First-principles data

crystal, symmetry, method, remark, result
1T-ZrTe2, P-3m1, "r2SCAN+rVV10, from the optical spectrum", -, Drude plasma frequency 1.67 eV
FeRu8, "I4/mmm, tetragonal", r2SCAN+DMFT at 600 K with a fixed double counting, -, change in resistivity ρ on lowering the assumed scattering rate from Γ to Γ/10 54 %
Ti5Mo3, "C2/m, monoclinic", r2SCAN, the magnetic order is undecided, site magnetic moment (max.) 0.20 Bohr magnetons; net magnetization 0.00 T; absolute value of the spin polarization at EF 0.00 %; energy of the lowest non-ferromagnetic order relative to the ferromagnetic state 0.0 meV per magnetic atom
ScInS3, R3c, r2SCAN, -, incompressibility 85 GPa
KSbO3, R-3, "a model fitted to full electron-phonon transport (PBEsol, on bands fitted to HSE06's)", -, "p-type PF_max (averaged over directions, model fitted to full electron-phonon matrix elements) 3.7 μW/(cm K²)"
Sr3Pd2Au3, Cmcm, PBEsol, -, volume 24.3 Å^3/atom
ordered Sn0.25Si0.75O2, "P3221, trigonal", r2SCAN, -, crystal density 3.32 g/cm³; ΔE vs. competing phases 116 meV per atom; cohesive energy per atom 5.95 eV/atom
Ba2CuTeO6, "I4/mmm, tetragonal", r2SCAN+U, -, crystal density 6.85 g/cm³; ΔE vs. competing phases 7 meV per atom